First-principles data

1. rhombohedral NiO3Pt (11-20) surface (space group #148), 7.7 Å thin film: hybrid DFT (HSE06) (remark: not the ground state) total magnetic moment per atom 0.27 μB/atom
2. tetragonal Ag5Au (space group #123): TM electronic DOS in a window of about ±0.2 eV centered on the Fermi energy 0.258 states/eV per atom
3. trigonal BaBiHMg (space group #156): PET-OMAD-S (machine-learned potential) enthalpy of formation -0.67 eV atom⁻¹
4. K2CuO2, (110) film, about 11 Å thick (on the ordered crystal's own axes), with Co for the outermost Cu: hybrid DFT (HSE06) total magnetic moment per atom 0.40 μB/atom
5. monoclinic Pb3S2Se (0 1 0) surface (space group #11), 8.4 Å thin film: PET-MAD-S 1.6 (machine-learned potential) surface energy 0.28 J/m^2
6. cubic Ni4O8SiSn (space group #216): DFT (PBEsol) bulk elastic modulus 195 GPa
7. monoclinic Cd3Mg2STe4 (0 1 0) surface (space group #8), 9.0 Å thin film: vdW-DF2 (remark: doubtful: it includes the strain energy of another functional's geometry) surface energy 0.32 J/m^2
8. tetragonal CaLa4Mg5 (1 1 0) surface (space group #123), 11.1 Å thin film: hybrid DFT (HSE06) (remark: doubtful: it includes the strain energy of another functional's geometry) surface energy 0.78 J/m^2
9. monoclinic CGe2Si3Sn2 (space group #6): DFT (PBEsol) atomic volume 21.0 Å3/atom
10. tetragonal GeSi3Sr2Zn4 (space group #115), In_{Si} defect (4-fold site), substituted fraction x = 1/12: DFT (PBEsol) (remark: doubtful) electronic DOS in a window of about ±0.4 eV centered on the Fermi energy 0.192 states/eV per atom
11. Sc2InAlC (space group P4/mmm), Zn substituting for In, 25% Zn: LDA (VWN) electronic DOS in a window of about ±0.4 eV centered on the Fermi energy 0.371 states/eV per atom
12. SrSO2 (space group Aea2): DFT (r2SCAN) atomic volume 16.4 Å3/atom
13. ZrIr2Zn (space group Fm-3m), (110) surface, 6.6 Å film: hybrid DFT (HSE06) calculated E_gap 0.00 eV
14. rhombohedral BaGe2Pd (11-20) surface (space group #166), 4.3 Å thin film: HSE03+SOC calculated E_gap 0.00 eV
15. orthorhombic Al3Pt5 (space group #55), Co_{Pt} defect (next to 5 Al and 7 Pt), substituted fraction x = 1/20: DFT (r2SCAN) ΔE_sub 1.07 eV
16. tetragonal NbPd2 (1 0 0) surface (space group #139), 5.0 Å thin film: DFT (PBEsol) surface energy 2.49 J/m^2
17. Sc4Ru3Si (space group P4/mmm), (110) surface, 11.4 Å film: hybrid DFT (HSE06) work function φ 4.06 eV
18. Sc6NiZn5 (space group Cmmm), (010) surface, 6.9 Å film: hybrid DFT (HSE06) electronic DOS in a window of about ±0.2 eV centered on the Fermi energy 0.801 states/eV per atom
19. monoclinic F6K3La (0 1 0) surface (space group #12), 13.3 Å thin film: HISS+SOC conduction band minimum below the vacuum level 1.40 eV
20. tetragonal Ni15SbSn4 (space group #123), Zn_{Ni} defect (site 5 of 6), Zn doping level: 3.33%: DFT (r2SCAN) a 3.694 Å, unit-cell parameter c 18.54 Å, average distance from the dopant site to its 12 nearest neighbors 2.639 Å, volumetric strain based on volume per atom 0.857 %
21. FeAl5 (space group I4/mcm), In substituting for Al (2-fold site), 1 in 40: DFT (LDA) (remark: doubtful: it includes the strain energy of another functional's geometry) ΔE_sub 0.87 eV
22. orthorhombic CuFePt (space group #44): EAM (force field) atomic volume 12.1 Å3/atom
23. CrCu2S4, neutral V_{Cr} defect in a sheet, 28 atoms per supercell: hybrid DFT (HSE06) (remark: doubtful) calculated width of the largest electronic gap close to EF 0.752 eV, calculated gap between the highest occupied and lowest unoccupied levels 0.752 eV
24. tetragonal AgAl3 (1 0 1) surface (space group #129), 11.3 Å thin film: r2SCAN+SOC (remark: doubtful: it includes the strain energy of another functional's geometry) surface energy 0.90 J/m^2
25. orthorhombic As4GaIn5Sb2 (space group #25), neutral V_{As} defect (site 2 of 4), supercell size: 24 atoms, reference: pure elements: optPBE-vdW (remark: doubtful: it includes the strain energy of another functional's geometry) defect formation enthalpy ΔHf 1.94 eV
26. triclinic Cd3Ge4N8Zn (space group #1): GW (G₀W₀@r2SCAN) calculated E_gap 2.37 eV
27. rhombohedral BaGa2Ir (11-20) surface (space group #166), 8.6 Å thin film: DFT (PBEsol) work function φ 3.37 eV
28. tetragonal HfNb5Ta4 (1 1 0) surface (space group #123), 9.3 Å thin film: DFT (r2SCAN) work function φ 4.68 eV
29. Au2Cu3Al2 (space group C2/m), (001) surface, 12.6 Å film: hybrid DFT (HSE06) (remark: doubtful: it includes the strain energy of another functional's geometry) surface energy 1.30 J/m^2
30. hexagonal AsBNb2 (space group #194): hybrid DFT (HSE06) electronic DOS in a window of about ±0.2 eV centered on the Fermi energy 0.233 states/eV per atom
31. tetragonal titanium trialuminide (space group #139), Hg_{Al} defect (site 1 of 5), Hg doping level: 8.33%: DFT (r2SCAN) a 3.865 Å, unit-cell parameter c 34.10 Å, average distance from the dopant site to its 12 nearest neighbors 2.848 Å, volumetric strain based on volume per atom 2.097 %
32. Fe2Ni5Pt2, film, in (100) orientation,, roughly 12 angstroms thick, using the ordered phase's crystallographic axes, outermost nickel atoms replaced by palladium: DFT (r2SCAN) work function φ 4.93 eV